Computed values

r2SCAN on r2SCAN+rVV10 geometries gives a surface W atom (bonded to H and 10 W, and to O of the adsorbate; 0.1 Å above the adsorbate-free surface's top heavy atom) beside the adsorbed product of the step H2O → OH* + H* (H2O dissociates at a bond to H) on pristine tungsten (110) substrate (surface coverage 0.88 nm⁻²) (remark: the product may have lower forms) a Bader atomic charge q(W) in the electronic ground state of 0.29 e and a W Bader charge (core-hole state, incl. hole charge) of -0.26 e.
r2SCAN on r2SCAN+rVV10 geometries gives a W atom (in C8H19N2OW; bonded to 2 N and O, and to 2 O of the surface) of the adsorbed product of the step O-W(NtBu)2(NMe2)* + H2O → O-W(NtBu)2(OH)* + HNMe2 (earlier: W(NtBu)2(NMe2)2 binds at O-H and loses NMe2 as HNMe2) on amorphous InGaZnO4 with 6.9 OH per nm² (coverage 0.86 per nm²) (remark: one small patch, and a learned potential made the glass; the surface is metastable, as it has a lower form; the product may have lower forms) a Bader atomic charge q(W) in the electronic ground state of 2.67 e, a W Bader charge (core-hole state, incl. hole charge) of 2.44 e and a number of electrons gained by the adsorbate on core-hole formation from Bader analysis, which overestimates the charge transfer of 0.41.
r2SCAN meta-GGA predicts that W on Al's site in Mo3Al (Pm-3n) has a QTAIM atomic charge q(W) of -0.22 e, a W site moment, m(W) of 0 μB, a trace of the relaxation volume tensor of 4.1 Å3 and a closest W-Mo contact of 2.78 Å.
r2SCAN meta-GGA predicts that W interstitial in hydrogenated amorphous silicon carbonitride (a-SiCN:H, 21 at.% H) (charge 0 e, most stable site in each amorphous cell, cell-averaged) (remark: the glass is a bond-switching model; the guest binds to a flaw of the glass in some cells) has a Bader effective charge of W, positive for electron loss of 0.76 e and a net spin magnetization of 1 μB.
r2SCAN meta-GGA gives W_i migration in N5 Ta4 (I4/m) a net Bader charge of the W atom in the transition state of 1.44 e, a magnetic moment of W at the transition state of 0 μB, a defect relaxation volume in the saddle-point configuration of 16.0 Å3, a d_min(W-N) at the TS of 2.11 Å and a d_min(W-Ta) at the TS of 2.72 Å.